Relaxed structures from a DFT study of the aqueous cleavage of the Ga-As bond of GaCl2(H2O)-AsH2 (a cluster model of GaAs) by acid hydrolysis with H3O⁺; 3 further explicit waters, hydrolysis

They can include metastable forms and fragments. Learned potentials proposed many of the starting structures.

An intermediate (1 As, 2 Cl, 1 Ga, 13 H and 5 O atoms, charge +1, singlet), relaxed in B3LYP-D4 in a continuum of water:
22
pbc="F F F"
O -0.265 1.097 1.326
Ga 0.65 0.942 -0.59
Cl 1.727 0.481 -2.568
Cl 1.277 3.152 -0.315
As -1.627 1.549 -1.664
O -0.049 -1.027 -0.52
O -2.122 -0.856 1.246
O 2.198 -2.384 0.245
O 2.296 0.298 0.5
H -2.249 -1.466 1.991
H -0.583 1.997 1.504
H -2.467 0.427 -2.209
H -1.568 2.47 -2.849
H 2.233 -2.956 1.028
H -2.622 2.261 -0.791
H -0.822 -1.153 0.083
H -3.01 -0.681 0.894
H 2.237 0.546 1.438
H 0.641 -1.682 -0.255
H 2.755 -2.816 -0.422
H -1.041 0.49 1.44
H 2.413 -0.689 0.487
